aqueous-phase Si–H bond breaking induced by the OH⁻ ion in the Si native-oxide model cluster Si(OSiH₃)₃–H, plus 3 explicit H2O, etchant conc. 1 M, proceeding associatively
functional: DLPNO-CCSD(T)/CBS//B3LYP-D4 plus ωB97M-V/SMD solvation
remark: this method missed its lab check
ΔG(INT1, adduct) at 25 °C relative to separated reactants: 10.4 kJ/mol
second-intermediate free energy referenced to the free reactants (bond broken, entering group bonded to the centre, 25 °C): 28.1 kJ/mol

the reaction Al(CH3)3* + NiCl2* → Al(CH3)3Cl* + NiCl* on Ni(111)
functional: harmonic transition-state theory on rev-vdW-DF2
remark: this method missed its lab check on barriers; only an estimate, as no saddle converged
log10 of the site-normalized forward rate constant in s⁻¹ at unit coverages, 200 °C: 6.5
log10 of the site-normalized forward rate constant in s⁻¹ at unit coverages, 300 °C: 7.4
log10 of the site-normalized forward rate constant in s⁻¹ at unit coverages, 400 °C: 8.0

GaN(10-10), with one F on each top Ga and one H on each top N, recoil ejection of GaF from the surface, kick along the outward normal to the group GaF as a whole, which has 3 Ga-N bonds to the surface and whose Ga lies 1.60 Å below the highest atom, 0.99 nm² cell at 0 K, one trajectory after a recoil of 11.17 eV
functional: r²SCAN molecular dynamics
Δz of GaF at 155.8 fs: 3.52 Å

Mo at the Σ5 (001) twist boundary in face-centred cubic Ir, solute coverage of one atom per 0.74 nm²
functional: r2SCAN
remark: not checked against measurements
E(solute at its most stable site on either fracture surface) − E(solute on a substitutional site in bulk Ir): -0.32 eV

gaseous FeH2(CO)4, name: tetracarbonyldihydridoiron
functional: binary-encounter-Bethe (BEB) theory on G0W0 levels//ωB97X-D3(BJ)
remark: not checked against measurements
electron-impact ionisation rate coefficient for Maxwellian electrons at kT = 2 eV: 2.6e-16 m³/s
electron-impact ionisation rate coefficient for Maxwellian electrons at kT = 3 eV: 2.2e-15 m³/s
electron-impact ionisation rate coefficient for Maxwellian electrons at kT = 5 eV: 1.5e-14 m³/s
electron-impact ionisation rate coefficient for Maxwellian electrons at kT = 10 eV: 8.9e-14 m³/s

MgO(100) (clean surface), N atom (in a molecule with no bond to the surface; bonded to 2 C and Hf; one of 3 alike) of intact adsorbed HfCp(NMe2)3, coverage 0.71 × 10¹⁴ cm⁻²
functional: r²SCAN ΔSCF on r²SCAN+rVV10 geometries
remark: not checked against measurements
core-level N 1s binding-energy shift relative to N bonded to 2 C and Hf in gaseous HfCp(NMe2)3, a mean over 3 such atoms: 0.09 eV
initial-state N 1s chemical shift relative to N bonded to 2 C and Hf in gaseous HfCp(NMe2)3, averaged over 3 such sites: 0.96 eV
final-state component of the N 1s XPS shift relative to N with 2 C and Hf neighbors in gaseous cyclopentadienyltris(dimethylamido)hafnium, a mean over 3 such atoms: -0.87 eV

rutile (TiO₂), Ir replacing Ti (Ir(Ti)), N↑ − N↓ equivalent to 1 μB at q = 0 and 0 μB at q = -1
functional: HSE06
remark: depends on the cell's size
mass-weighted displacement ΔQ between charge states 0 and -1: 2.48 amu^½ Å
maximum atomic displacement between charge states 0 and -1: 0.12 Å

COOH(ad) on a Mo(321) slab preloaded with 1.8 acac ligands per nm², 1.67 nm² cell, acac: acetylacetonate
functional: RPBE//rev-vdW-DF2
remark: the same calculation in rev-vdW-DF2 missed its lab check on clean surfaces; the layer has a lower arrangement that the search missed
formation energy (gas-phase references: H₂O, CH₄, H₂): 1.36 eV

α-Al2O3 [R-3c], C on O's site, charge -1, 1 unpaired electron
functional: HSE06 (partly with r²SCAN force constants) + T-matrix
remark: not checked against measurements; the defect's scattering is probably a little low; a charged defect's resonance can depend on the cell's size; leaves out scattering by the defect's spin or reorientation
first (lowest) phonon-scattering resonance frequency, from phase shifts, whether sharp or broad: 7.7 THz

substitutional aluminum (Al_Zr) near the interface in an amorphous ZrO₂-on-Al₂O₃ stack, both layers amorphous, 0.7 Å deep in the a-ZrO₂ layer measured from interface 1, bonded to 7 O
functional: TASK
remark: one site in one model; includes a wider rearrangement of the stack; involves a charge at which the stack's own anions bond to each other; not converged with the cell's size; the same calculation in HSE06 missed its lab check
U_eff (q = 0): -0.59 eV

InAs [F-43m], under a constant hydrostatic pressure of 8 GPa, in tension along [100], other stresses relaxed, stress and strain counted from the hydrostatic state
functional: r2SCAN
σ_true at 15% tensile strain: 10.3 GPa
σ_true at 17.5% tensile strain: 12.4 GPa

Si-terminated fluorite CoSi2(111) / 7 atomic planes of N-terminated rock-salt TaN(111) / Si-terminated fluorite CoSi2(111) junction, stacking sequence from the bottom, 9:13:9 surface-cell match, coherency strain at most 0.4%, relative azimuthal rotation of close-packed rows between neighbours 14° then 14°, untwinned leads of identical orientation
functional: r²SCAN + Landauer transport
remark: this method missed its lab check on sharp joins of pure metals; an idealized interface; a form of nearly equal energy has another resistance; sensitive to the Fermi level; a layer is distorted or partly rebuilt; tunneling, so only an order of magnitude
resistance–area product (RA): 205 fΩ m²
mean probability of electron backscattering at the interface: 99.4 %
Landauer conductance per unit area: 0.004857 ×10¹⁵ S/m²

bare (101̄0)-oriented AlN surface, ordered monolayer of the sulfonic acid C8H18O3S (R-SO3H → RSO3* + H*, R = octyl, H* on a surface anion), coverage 2.59 molecules nm⁻², 2 per surface cell
functional: BEEF-vdW on rev-vdW-DF2 geometries
remark: not checked against measurements
energy of reaction per attached molecule starting from the unfunctionalised substrate and the gas (negative if downhill): -5.17 eV

CaSi₂ [R3̄m, rhombohedral], randomly distributed substitutional Si on Ca sites, 6.1 defects per 100 lattice sites, i.e. 18% of the Ca sublattice
functional: r²SCAN on PBEsol geometries
remark: many defects may have changed form on relaxing; not fully relaxed
approximate relative contribution of calcium to the PDOS at E_F: 37 %
approximate relative contribution of silicon to the PDOS at E_F: 63 %

m-HfO₂, pair made of F replacing O and Mg replacing Hf (F(O)–Mg(Hf)), charge 0, spin 1/2, on the O site with 3 Hf at a mean 2.08 Å, about C1 symmetry, nucleus: Hf with 7 O at 2.04 to 2.23 Å, 2.23 Å from the atom with the most spin
functional: DD-PBE0 on HSE06 geometries
remark: this charge is never the stable one; the isotropic part lacks core polarization
¹⁷⁷Hf isotropic hyperfine parameter a_iso: -16.4 MHz
¹⁷⁷Hf anisotropic hyperfine parameter b (A∥ = a + 2b): -0.59 MHz

ZnO, Mo replacing Zn (Mo(Zn)), charge +3, spin 1/2, about Cs symmetry, nucleus: Zn with 4 O at 1.90 to 2.20 Å, 3.12 Å from the atom with the most spin, mean of 2 alike
functional: HSE06
remark: the isotropic part lacks core polarization
⁶⁷Zn isotropic hyperfine interaction A_iso: 14.3 MHz
⁶⁷Zn anisotropic hyperfine constant b (A∥ = a + 2b): 0.40 MHz

a-InZnO (In:Zn = 1:2), In atom (with a share of the trapped electrons; neighbours O at 2.14, 2.20, 2.22, 2.30 and 2.53 Å; nearest metal In at 2.93 Å; 2.17 Å from the defect) at an O vacancy holding one H (charge -1; as H on metal; the missing O was bonded to 2 In and 2 Zn; nearest metals In at 1.9 Å, Zn at 2.1 Å, Zn at 2.1 Å, In at 2.2 Å and Zn at 3.5 Å)
functional: LAK ΔSCF on r²SCAN geometries
remark: not checked against measurements; a learned potential made the glass; it may ionize in a larger cell; metals trap two of the electrons, and in HSE06 such forms are almost never as stable as charge +1; without the cell's charged background, about 0.2 eV higher per unit of positive charge
core-electron binding energy shift ΔCEBE of In 3d from the In mean in the defect-free film: -0.82 eV

amorphous Al₂O₃ sandwiched between TiN(001) electrodes, interstitial O (1.9 Å into the amorphous Al2O3 from the electrode's outer plane; nearest its centre are O at 0.0 Å, Al at 1.9 Å and Al at 1.9 Å) in a stack
functional: PBEsol on r²SCAN geometries
remark: atoms' shifts narrowly missed their lab check; one small model of the interface; the stack has a lower, rebuilt form; includes a wider rearrangement of the stack
initial-state Al 2p BE shift due to the defect for the atom with the lower of 2 distinct values 1.9 Å from its center: -0.53 eV
defect-induced ΔE_B(Al 2p) (initial state, one atom 1.9 Å from the defect center, higher of 2 distinct values there): -0.34 eV
defect-induced Ti 2p BE shift in the initial-state approximation (one atom, 2.0 Å from the defect center): 0.25 eV
defect-induced O 1s BE shift in the initial-state approximation (one atom, 2.5 Å from the defect center): -0.20 eV
defect-induced O 1s BE shift in the initial-state approximation (one atom, 2.6 Å from the defect center): -0.19 eV
mean initial-state N 1s core-level shift (CLS) in binding energy due to the defect for 2 atoms at 2.7 Å from its centre: -0.05 eV

polar Pca2_1 Hf₀.₅Zr₀.₅O₂(001) slab between the Ti faces of two TiN(111) electrodes shorted together, 8 cation planes thick, ordered alloy, rock-salt TiN strained to fit the film, abrupt single-domain model, polarization counted from cubic fluorite, with 1/2 O removed and 1/2 F added for each outermost cation at its top interface, polarized away from the top interface, at the interface that the polarization points away from
functional: r²SCAN+rVV10
remark: not checked against measurements; the film became distorted at an interface
distance along the interface normal from the film's last cations to the 1st electrode layer: 2.85 Å
rumpling of the electrode's first atomic plane: 0.20 Å
area-normalized Bader charge of the adjacent half-electrode: 4.47 e/nm²
average Bader charge per F atom in the film's outermost F layer: -0.83 e
average Bader charge per O atom in the film's outermost O layer: -1.42 e
furthest extent of the film's fluorine beyond its last cation layer towards the electrode: 1.56 Å

a-GaZnO (Ga:Zn = 5:1), O atom (bonded to 2 Ga and 1 Zn; 3.14 Å from the defect) at interstitial H (charge -1; as a hydroxyl; nearest metals Ga at 2.4 Å, Ga at 2.5 Å, Ga at 2.5 Å, Ga at 2.6 Å and Zn at 2.6 Å)
functional: HSE06 on r²SCAN geometries
remark: such values missed their lab check; a learned potential made the glass; metals trap two of the electrons; includes a lasting rearrangement of the glass
¹⁷O QCC (C_Q): 6.19 MHz

aqueous [Rh(C3H4N2)(H2O)5]³⁺, octahedral, singlet, ligand bound by 1 ring N, protonated at ring N; ligand, in any protonation state: pyrazole
functional: ωB97M-V/SMD//B3LYP-D4 with 12 explicit outer waters
total IAO charge on the outer water molecules: 0.91 e

IrSi [Pnma], (001) surface, MnP-type structure, axes b < a < c, 18.8 Å slab, with a stepped cut in a cell of 5.54 × 6.50 Å, for the Ir atom 1.42 Å below the outermost atom
functional: r2SCAN
remark: r2SCAN probably overstates the clean faces' magnetism
Bader effective charge Q: -1.10 e
nearest Ir–Si separation: 2.356 Å

a-SiO₂ (4.1 F/nm²), etch step (*O)3SiF + HCl(g) → (*O)2SiClF + *OH (HCl breaking the Si-O back bond), site: Si, initial bonds: F 1.56 Å, O 1.61 Å, O 1.62 Å, O 1.64 Å, bond broken: 1.64 Å, cell area: 1.45 nm²
functional: transition-state theory on RPBE//r²SCAN+rVV10
remark: r2SCAN+rVV10 missed its lab check on barriers; one patch of a glass that a learned potential made; one site of one small amorphous model; the surface is metastable, as it has a lower form
log₁₀ of the barrier-crossing rate (s⁻¹ per free site) from the gas phase at 25 °C and 1 Torr: -24.6
log₁₀ of the barrier-crossing rate (s⁻¹ per free site) from the gas phase at 250 °C and 1 Torr: -13.1
log₁₀ of the barrier-crossing rate (s⁻¹ per free site) from the gas phase at 600 °C and 1 Torr: -6.8

partially Cl-substituted H–Si(111), one H per top Si atom before 7.8 H→Cl exchanges per nm², one impact of a neutral 25 eV Ar atom, perpendicular incidence, path 1.72 Å from Cl lying 2.1 Å above the top and 1.72 Å from Si lying at the top itself, slab temperature 0 K
functional: r²SCAN molecular dynamics
remark: one trajectory, not a mean
max. Ar depth relative to the highest host atom (positive below, negative above): 2.31 Å
projectile–Cl d_min over the whole run: 2.03 Å
projectile–Si d_min over the whole run: 1.92 Å
highest recoil energy among the slab's silicon atoms: 1.72 eV
highest recoil energy among the slab's chlorine atoms: 4.12 eV

the reaction TiBr4* + H* → TiBr3* + HBr* on Si/Ti-terminated C54-TiSi2(131) (axes a < b < c)
functional: rev-vdW-DF2
remark: this method puts whole depositions too far uphill
energy change of the surface reaction, each species adsorbed on its own: 0.82 eV

a-InZnO (In:Zn = 1:3), Zn atom (bonded to 4 O; 3.12 Å from the defect) at two interstitial H from a split H2 (charge 0; as one H on metal and a hydroxyl; the metals nearest to either H are Zn at 1.6 Å, Zn at 2.3 Å, Zn at 2.4 Å, Zn at 2.4 Å and Zn at 2.6 Å)
functional: r2SCAN
remark: such values missed their lab check; a learned potential made the glass
⁶⁷Zn NMR quadrupolar coupling parameter C_Q: -14.9 MHz
asymmetry parameter η of the electric field gradient tensor: 0.68

gas-phase abstraction pathway from RuCl₂(CO)₃ + CH₃ to RuCl(CO)₃ + CH₃Cl
functional: ωB97M-V//ωB97X-D3(BJ)
remark: this method missed its lab check on transition metals' reaction enthalpies
298 K reaction enthalpy: -70.6 kJ/mol
Gibbs free energy of reaction at 100 °C and 1 bar: -75.1 kJ/mol
Gibbs free energy of reaction at 200 °C and 1 bar: -75.9 kJ/mol
Gibbs free energy of reaction at 300 °C and 1 bar: -76.4 kJ/mol
Gibbs free energy of reaction at 400 °C and 1 bar: -76.8 kJ/mol

bixbyite In2O3 [Ia-3], Be on In's site, C2-symmetric In site, charge -1, Be relaxed off the site
functional: PBEsol (partly with r²SCAN force constants) + T-matrix
remark: not checked against measurements; the defect's scattering is probably a little low; a charged defect's resonance can depend on the cell's size
first (lowest) phonon-scattering resonance frequency, from phase shifts, whether sharp or broad: 4.6 THz

acetic acid adsorbed on diamond(111), with one H on each top C atom, molecular adsorption, coverage 1.14 nm⁻²
functional: r²SCAN+rVV10
sum of the net atomic Bader charges over the adsorbate: -0.02 e
shift in the local vacuum level above the surface upon adsorption: -0.14 eV

V_Ga near the HfO₂/GaN(0001) interface, 6.1 Å into GaN from interface 1, Ga-polarity (0001) face of GaN touching HfO₂, 4 bonds to N
functional: HSE06
remark: one site in one model; the defect moves or rebonds away from this site; this method missed its lab check; includes rebonding
mass-weighted displacement ΔQ between charge states +3 and 0: 17.1 amu^½ Å

SiH₃Cl adsorbed on the Ni/Si-terminated (111) surface of NiSi at an acetylacetonate precoverage of 1.9 nm⁻², 1.54 nm² cell, acac: acetylacetonate
functional: optB88-vdW//rev-vdW-DF2
remark: the same calculation in rev-vdW-DF2 missed its lab check on clean surfaces
adsorption energy, with more negative values meaning stronger binding: -0.57 eV

Cu₄La₅As₄O₄Cl₂ [I4/mmm, tetragonal], r2SCAN-relaxed structure
functional: r²SCAN + SOC
ballistic conductance per unit area across the (001) plane: 0.000458 ×10¹⁵ S/m²
ballistic conductance per unit area across the (100) plane: 0.173 ×10¹⁵ S/m²
ballistic conductance per unit area across the (110) plane: 0.152 ×10¹⁵ S/m²
ballistic conductance per unit area across the (101) plane: 0.173 ×10¹⁵ S/m²
ballistic conductance per unit area across the (111) plane: 0.152 ×10¹⁵ S/m²